Calculated properties

compound; symmetry; case; theory; result
Co₂Te₃O₁₂; Cmm2; -; DFT (r2SCAN); bulk elastic modulus 152 GPa
Cs2Li2HfS4; P42/mcm; -; DFT (r2SCAN); formation energy from the elements -1.65 eV atom⁻¹
Cs2Ag2TiTe4; P42/mcm; interstitial H; the study of a defect (r2SCAN+rVV10, against HSE06's band edges); ΔEf of the defect at midgap under optimal growth conditions for its formation 1.91 eV
KRu4Sb12; Im-3; -; DFT (r2SCAN); calculated bandgap energy 0.00 eV
(202̄1)-oriented Ta₂SiC surface; P6₃/mmc; -; DFT (r2SCAN); surface energy 2.25 J/m²
Lu6Zr13N20; R-3m; -; DFT (r2SCAN); V/N 12.4 Å3/atom
(AsH₃)(H₂S)₇(As₄S₄)₄; P1; -; r2SCAN+rVV10, without spin-orbit coupling, over all directions; average electron effective mass 2.21 m_0
ScTi3C3N; P4/nmm; -; DFT (r2SCAN); bulk elastic modulus 246 GPa
(100)-oriented SnTe surface; Pnma; -; DFT (r2SCAN); ionization energy 4.44 eV
BaNi2P4; Cccm; -; DFT-PBEsol; net magnetic moment μ 0.00 μB per atom
(331̄)-oriented Zn₂AlSbTe₂ surface; Cc; -; r2SCAN+rVV10; surface energy 0.55 J/m²
Na₇SrAl₈O₁₅N; P1; -; derived from HSE06, and from the study of self-trapping (r2SCAN, with the carrier's self-interaction removed), with any spin-orbit correction; calculated band gap (including any spin-orbit correction) minus the self-trapped hole level depth 1.71 eV
Ag₂Mn(CO₃)₂; R3̄; -; r2SCAN+U+rVV10; "density ρ 5.20 g/cm³; decomposition energy ΔEd (compound minus competing phases) 30 meV per atom"
LiMg₂AlV₄O₈; I4̄2d; -; r2SCAN+U; net magnetic moment μ 0.00 μB per atom
Al3BN4; Cm; -; DFT (r2SCAN); net magnetic moment μ 0.00 μB per atom
KV6Si8O24; C2/m; neutral O vacancy, O-rich; DFT (r2SCAN); E_form 5.28 eV
HfZr₂C₂Te; P6₃/mmc; -; DFT (r2SCAN); V/N 16.2 Å3/atom
AgBi₄S₇; P3̄m1; -; r2SCAN+rVV10; "density ρ 6.58 g/cm³; decomposition energy ΔEd (compound minus competing phases) 60 meV per atom; E_coh 3.24 eV atom⁻¹; N(EF) 0.40 per eV per atom"
Li₄Sr₂CaSi₂N₆; C2/m; -; HSEsol; formation energy from the elements -1.06 eV atom⁻¹
Li₃FeO₄; P2/c; element: O, face: (1 0 0); r2SCAN+U; surface V_O formation energy 0.10 eV
RbPt₂Zn₃; Cmcm; -; DFT (r2SCAN); "density ρ 8.98 g/cm³; decomposition energy ΔEd (compound minus competing phases) -2 meV per atom; E_coh 3.23 eV atom⁻¹; N(EF) 0.24 per eV per atom"
Pd₃AlH; P4/mbm; -; DFT (r2SCAN); bulk elastic modulus 180 GPa
Mo₃Co₂AsN; Fd3̄m; -; DFT (r2SCAN); "density ρ 9.73 g/cm³; decomposition energy ΔEd (compound minus competing phases) 11 meV per atom; E_coh 5.10 eV atom⁻¹; N(EF) 0.46 per eV per atom"
In7AlAs8; P3m1; -; the study of doping limits (r2SCAN+rVV10, against HSE06's band edges); "p-type doping limit above the VBM -0.66 eV; n-type doping limit below the CBM -0.90 eV"
Ba₂BiCuO₆; Fm3̄m; -; r2SCAN+U; "elastic shear modulus 75 GPa; elastic modulus 188 GPa"
NaOH·H₂O; P2₁/c; -; r2SCAN+rVV10; V/N 9.0 Å3/atom
Ge₂Sb₂O₉; C2/c; -; DFT (r2SCAN); formation energy from the elements -1.57 eV atom⁻¹
TeSeO4; Pmc21; -; DFT (r2SCAN); net magnetic moment μ 0.00 μB per atom
Sr₆MgFe₂WO₁₄; P4/n; V_O× defect; r2SCAN+U; change in net magnetic moment per vacancy 2 μB
AlAsO₄; Cmmm; -; DFT (r2SCAN); ion-clamped dielectric constant (r²SCAN) 3.70
InPO₄; I4₁/a; -; DFT (r2SCAN); formation energy from the elements -2.17 eV atom⁻¹
RbKSn₂O₃; P2₁3; -; r2SCAN+rVV10; formation energy from the elements -1.62 eV atom⁻¹